DFT results

r2SCAN run on Al3Ga3As4Sb2 [No. 8] finished: cell volume per atom = 24.8 Å³/atom
PET-MAD-S 1.6+D3(BJ) (machine-learned potential) run on In4AlSb5 [No. 44] finished: cell volume per atom = 33.2 Å³/atom
PET-OMAD-S (machine-learned potential) run on Mo3InTe3 [No. 176] finished: cell volume per atom = 24.7 Å³/atom
r2SCAN run on Ga4AlP2As3 [No. 8] finished: cell volume per atom = 21.7 Å³/atom